ωB97M-V//ωB97X-D3(BJ) predicts that the ligand-exchange pathway from SiBr4 + SiH(CH3)3 to SiHBr3 + SiBr(CH3)3 in the gas phase has a quantum tunnelling correction factor at 100 °C from the Eckart model for the highest transition state of 1, a quantum tunnelling correction factor at 200 °C from the Eckart model for the highest transition state of 1, a quantum tunnelling correction factor at 300 °C from the Eckart model for the highest transition state of 1 and a quantum tunnelling correction factor at 400 °C from the Eckart model for the highest transition state of 1.
ωB97M-V//ωB97X-D3(BJ) predicts that the gas-phase protolysis MoHCp(CO)3 + HCOOH → Mo(HCOO)Cp(CO)3 + H2 has a quantum tunnelling correction factor at 100 °C from the Eckart model for the highest transition state of 1.1, a quantum tunnelling correction factor at 200 °C from the Eckart model for the highest transition state of 1.1, a quantum tunnelling correction factor at 300 °C from the Eckart model for the highest transition state of 1.1 and a quantum tunnelling correction factor at 400 °C from the Eckart model for the highest transition state of 1.
ωB97M-V//ωB97X-D3(BJ) predicts that SiCl2(OH)2 + H2O → SiCl(OH)3 + HCl (gas-phase protonolysis) has a quantum tunnelling correction factor at 100 °C from the Eckart model for the highest transition state of 1, a quantum tunnelling correction factor at 200 °C from the Eckart model for the highest transition state of 1, a quantum tunnelling correction factor at 300 °C from the Eckart model for the highest transition state of 1 and a quantum tunnelling correction factor at 400 °C from the Eckart model for the highest transition state of 1.
ωB97M-V//ωB97X-D3(BJ) gives the ligand-exchange pathway from HfH2(CH3O)2 + SiH4 to HfH3(CH3O) + SiH3OCH3 in the gas phase a quantum tunnelling correction factor at 100 °C from the Eckart model for the highest transition state of 1, a quantum tunnelling correction factor at 200 °C from the Eckart model for the highest transition state of 1, a quantum tunnelling correction factor at 300 °C from the Eckart model for the highest transition state of 1 and a quantum tunnelling correction factor at 400 °C from the Eckart model for the highest transition state of 1.
ωB97M-V//ωB97X-D3(BJ) gives the gas-phase reaction Hf(N(CH3)2)3Cp + Si(NH2)4 → Hf(N(CH3)2)3(NH2) + Si(NH2)3(cyclo[CHCHCHCHCH]) (second reactant: a molecular model of an amino group; surface modeled: silicon nitride) (remark: another of the model's groups binds in the highest saddle, which may lie too low) a quantum tunnelling correction factor at 100 °C from the Eckart model for the highest transition state of 1, a quantum tunnelling correction factor at 200 °C from the Eckart model for the highest transition state of 1, a quantum tunnelling correction factor at 300 °C from the Eckart model for the highest transition state of 1 and a quantum tunnelling correction factor at 400 °C from the Eckart model for the highest transition state of 1.
ωB97M-V//ωB97X-D3(BJ) predicts that the gas-phase abstraction WH2Cp2 + F → WHCp2 + HF has a quantum tunnelling correction factor at 100 °C from the Eckart model for the highest transition state of 1, a quantum tunnelling correction factor at 200 °C from the Eckart model for the highest transition state of 1, a quantum tunnelling correction factor at 300 °C from the Eckart model for the highest transition state of 1 and a quantum tunnelling correction factor at 400 °C from the Eckart model for the highest transition state of 1.
ωB97M-V//ωB97X-D3(BJ) predicts that Ti(CH3)Cl3 + HI → TiCl3I + CH4 (gas-phase protonolysis) has a quantum tunnelling correction factor at 100 °C from the Eckart model for the highest transition state of 1.1, a quantum tunnelling correction factor at 200 °C from the Eckart model for the highest transition state of 1.1, a quantum tunnelling correction factor at 300 °C from the Eckart model for the highest transition state of 1 and a quantum tunnelling correction factor at 400 °C from the Eckart model for the highest transition state of 1.
ωB97M-V//ωB97X-D3(BJ) gives the vapor-phase conversion of MoF5 to Mo(CH3N(CH3)NH)F4 by protonolysis with (CH3)2NNH2 (byproduct HF) a quantum tunnelling correction factor at 100 °C from the Eckart model for the highest transition state of 1, a quantum tunnelling correction factor at 200 °C from the Eckart model for the highest transition state of 1, a quantum tunnelling correction factor at 300 °C from the Eckart model for the highest transition state of 1 and a quantum tunnelling correction factor at 400 °C from the Eckart model for the highest transition state of 1.